Calculated properties

PBEsol gives a neutral Sb vacancy (V(Sb)) in tetragonal MgCuSb (I4̄m2, #119) (biaxially strained by -1.5% in the (001) plane, cell of 24 atoms) an average outward breathing displacement of the defect's nearest neighbours of 0.102 Å and a greatest distance moved by any host atom of 0.134 Å. r2SCAN+SOC predicts that a neutral Zr vacancy (V(Zr)) in rhombohedral Hf₃Zr₂N₅ (R3̄m, #166) (30-atom supercell) has an electronic density of states near the Fermi level (within about 0.4 eV) of 0.250 states/eV per atom.